formula & case & method & remark & excess migration barrier over bulk for the easiest direction [eV] & migration barrier in the easiest direction minus the bulk's, plus the segregation energy [eV] \\
\hline
diffusion of the pair of substitutional Mo and a vacancy on Al sites along the Σ3 (111)[1-10] symmetric tilt grain boundary in CsCl-type IrAl & - & RPBE & not checked against measurements; not relaxed in its magnetic state & -1.52 & -2.24 \\
diffusion of the substitutional S–V_Ru complex along the [1-10]-axis Σ3 (111) symmetric tilt grain boundary of RuAl (CsCl type) & - & DFT-PBEsol & not checked against measurements; the defect's lowest form includes an antisite, and might come apart; a path might leave an antisite behind & 0.24 & -1.14 \\
diffusion of the Al self-interstitial along the coincidence interface of RuAl(110) with N-terminated TiN(111) & 13:21 lattice match, 11.3° rotation, strains of 1.7% and -1.2% in TiN & RPBE & the same calculation in r2SCAN missed its lab check; an idealized interface; the defect's lowest form includes an antisite, and might come apart; a path might leave an antisite behind & 1.31 & -1.36 \\
diffusion of the O vacancy along the Σ3 (112)[1-10] symmetric tilt grain boundary in rock-salt MgO & q = 0 & DFT-PBEsol & the same calculation in r2SCAN missed its lab check; not relaxed in its magnetic state & -1.85 & -2.63 \\